When the elementary step AlCl<sub>2</sub>* → AlCl* + Cl* at the Al/Ni-terminated (110) surface of NiAl is calculated with optB88-vdW//rev-vdW-DF2 (remark: this method puts whole depositions too far uphill), the surface reaction energy ΔE, each adsorbate in its own cell is 0.46 eV.

We ran HSE06-D3(BJ)//r2SCAN+rVV10 on the reaction Si-H* + Hf(NMe2)4 → Si-Hf(NMe2)3* + HNMe2 (Hf(NMe2)4 = tetrakis(dimethylamido)hafnium) on 4H-SiC(0001), with one H on each top Si atom (0.98 nm² cell) (remark: not checked against measurements; on the hexagonally stacked one of this polytype's two terraces) and found that its energy of the separated products relative to the separated reactants is -0.05 eV.

When Mo–ligand bond scission on Mo(110) (Mo((CH<sub>3</sub>)<sub>3</sub>CN)2* → Mo((CH<sub>3</sub>)<sub>3</sub>CN)* + (CH<sub>3</sub>)<sub>3</sub>CN*) is calculated with rev-vdW-DF2 (remark: this method puts whole depositions too far uphill; a ligand is bound by another atom than usual; a bond is so stretched that an adsorbate may be little more than its pieces), the surface reaction energy ΔE, each adsorbate in its own cell is -0.32 eV.

We ran RPBE//rev-vdW-DF2 on the elementary step SiCl<sub>2</sub>F* → SiClF* + Cl* on Si-terminated MoSi<sub>2</sub>(10-11) (hexagonal phase) (remark: not checked against measurements) and found that its surface reaction energy ΔE, each adsorbate in its own cell is -0.54 eV.

When the reaction O-[C3H9Si]* + Hf(NMe2)4 → O-Hf(NMe2)3* + [C3H9Si]NMe2 (Hf(NMe2)4 = tetrakis(dimethylamido)hafnium) at a full inhibitor layer of (dimethylamino)trimethylsilane (bound by SiMe3(NMe2) + H* → SiC3H9* + C2H7N; 3.0 per nm²), less one molecule per cell, on monoclinic ZrO<sub>2</sub>(-111), hydroxylated (4.5 bridging OH per nm²) (supercell area of 1.33 nm²) is calculated with r2SCAN+rVV10 (remark: not checked against measurements), the energy of the adsorbed products relative to the separated reactants is -0.06 eV.

When the reaction Ti(N(CH3)2)2(Cp)* → Ti(N(CH3)2)2* + (Cp)* on Al-terminated Al3Ti(110) is calculated with r2SCAN+rVV10//rev-vdW-DF2 (remark: this method puts whole depositions too far uphill; may include the slab's own magnetism), the surface reaction energy ΔE, each adsorbate in its own cell is 0.52 eV.

We ran rev-vdW-DF2 on the reaction NiCp(NO)* → Ni(Cp)* + NO* on Ni-terminated δ-Ni2Si(100) (axes b < a < c) (remark: this method puts whole depositions too far uphill) and found that its surface reaction energy ΔE, each adsorbate in its own cell is 0.00 eV.

We ran r2SCAN+rVV10 on the reaction F* + aniline → NHPh* + HF on amorphous SiO<sub>2</sub> with a surface F density of 4.1 nm⁻² (supercell area of 1.45 nm²) (remark: not checked against measurements; one patch of a glass that a learned potential made; the slab has a lower form) and found that its energy of the adsorbed products relative to the separated reactants is 0.41 eV, its energy of the separated products relative to the separated reactants is 0.78 eV, its E(separated products) − E(separated reactants), with the surface annealed is 0.66 eV and its gaseous product desorption energy is 0.37 eV.

We ran RPBE//rev-vdW-DF2 on the reaction MoCp2(NH)* → MoCp2* + NH* on Mo/N-terminated β-Mo2N(001) (remark: this method puts whole depositions too far uphill; the program warned about an electronic state) and found that its surface reaction energy ΔE, each adsorbate in its own cell is -0.32 eV.

When the reaction O-H* + Ru(EtCp)2 → O-Ru(EtCp)* + EtCpH (Ru(EtCp)2 = bis(ethylcyclopentadienyl)ruthenium) at a full inhibitor layer of butanethiol (bound by BuSH + OH* → C4H9S* + H2O; 3.3 per nm²), less one molecule per cell, on amorphous HfO<sub>2</sub> surface bearing 6.7 OH groups per nm² (supercell area of 1.19 nm²) is calculated with r2SCAN+rVV10 (remark: not checked against measurements; one patch of a glass that a learned potential made), the energy of the adsorbed products relative to the separated reactants is 0.29 eV and the energy of the separated products relative to the separated reactants is 1.99 eV.

We ran r2SCAN+rVV10 on the reaction [C2H3N3]* + Mo(CO)6 → [C2H3N3]Mo(CO)5* + CO at a full inhibitor layer of 1,2,4-triazole (bound by triazole → C2H3N3*; 2.7 per nm²) on bare tungsten(110) (supercell area of 1.48 nm²) (remark: not checked against measurements) and found that its energy of the adsorbed products relative to the separated reactants is -1.77 eV and its energy of the separated products relative to the separated reactants is 0.04 eV.

When CHC(ads) → CH(ads) + C(ads) on mixed-terminated (N/Ti) TiN(100) is calculated with r2SCAN+rVV10//rev-vdW-DF2 (remark: not checked against measurements), the surface reaction energy ΔE, each adsorbate in its own cell is 1.58 eV.

We ran rev-vdW-DF2//r2SCAN+rVV10 on the reaction RuO4 → RuO3* + O* at a full inhibitor layer of butylphosphonic acid (bound by BuPO3H2 → PC4H10O3* + ½ H2; 5.4 per nm²) on bare Cu(111) (1.48 nm² cell) (remark: not checked against measurements; the inhibitors move aside, over an unknown barrier) and found that its energy of the adsorbed products relative to the separated reactants is 1.61 eV.

When the reaction Al(Me-amd)(CH3)2* → Al(CH3)2* + Me-amd* on Al/Ir-terminated IrAl(110) (Me-amd: N,N'-dimethylacetamidinate) is calculated with RPBE//rev-vdW-DF2 (remark: this method puts whole depositions too far uphill), the surface reaction energy ΔE, each adsorbate in its own cell is -0.15 eV.

When the ligand transfer F* + SiHCl(CH3)2 → H* + SiFCl(CH3)2, which hands H to a top Zn atom (originally bonded to 4 F and 1 O) on fluorinated wurtzite ZnO(10-10) with 11.9 F/nm² (cell area 1.34 nm²) is calculated with HSE06-D3(BJ)//r2SCAN+rVV10 (remark: not checked against measurements; other bonds change too; the surface is metastable, as it has a lower form), the net reaction energy including product desorption, relative to the separated reactants is -0.04 eV, the energy change from the separated reactants to the products as adsorbed, desorption not included is -0.86 eV and the energy change on desorption of the gaseous product is 0.83 eV.

When HF* → F* + H* on F-precovered Rh(111) (13.9 F atoms/nm²) (A = 1.01 nm²) is calculated with rev-vdW-DF2 (remark: not checked against measurements; an adsorbed state may be short-lived; an adsorbed atom has sunk below the surface; the products may have a lower form, or attract), the surface reaction energy ΔE, each adsorbate in its own cell is 2.17 eV.